A neutral oxygen vacancy (site 4 of 4) in silica (Pmma) (36 atoms/cell) was studied in HISS, where its calculated largest Eg near the Fermi energy equals 7.385 eV and its calculated gap between the highest occupied and lowest unoccupied levels equals 7.385 eV. When undoped SiO2 (phase not stated) is measured, the band gap is 9.0 eV (indirect).

LiHAlPO5 (P-1) was studied in DD-RSH-CAM, where its calculated largest Eg near the Fermi energy equals 10.73 eV and its calculated gap between the highest occupied and lowest unoccupied levels equals 10.73 eV.

Cd substituting for Na in NaSrBO3 (P21/c) (1 in 8) was studied in hybrid DFT (HSE06), where its calculated largest Eg near the Fermi energy equals 2.812 eV, its calculated gap between the highest occupied and lowest unoccupied levels equals 1.262 eV, its net spin magnetic moment per cell equals 1 μB and its maximum atom-resolved spin moment equals 0.201 μB.

Within DFT (PBEsol), an iron-for-zinc substitution in orthorhombic copper zinc silicon selenide (1-in-4 replacement) is found to have a calculated largest Eg near the Fermi energy of 0.238 eV and a calculated gap between the highest occupied and lowest unoccupied levels of 0.238 eV. As measured, undoped Cu2ZnSiSe4 (orthorhombic, wurtzite-derived, Pmn21) has a band gap of 2.2 eV.